Simulation summary

Q: What does HSE06+D3(BJ) give for Sb2Se2Te in R3m?
A: The calculated widest gap near the Fermi level is 0.510 eV and the calculated gap between filled and empty levels is 0.510 eV.

Task: estimate the r2SCAN+rVV10 result for HfNi2Te3 in C2/m.
Answer: density of states within about 0.4 eV of the Fermi level 0.774 states/eV per atom

Q: What does DFT-PBEsol give for a neutral Al-on-Li antisite defect (AlLi) (next to 8 Al, 2 Li and 2 Mg) in Li3MgAl4 in P-4m2 (32-atom supercell, elemental reference states) (remark: doubtful: it relaxed to a cell whose proportions differ from the given one's by over 8%)?
A: The formation energy is 0.63 eV.

Task: estimate the DFT (r2SCAN) result for Ga2Al3BAs6 in Cm.
Answer: lattice constant a 20.32 Å, lattice constant b 3.908 Å, lattice constant c 6.801 Å, density 4.433 g/cm³, mean distance to the nearest neighbour 2.331 Å and β of the conventional cell 109.2 °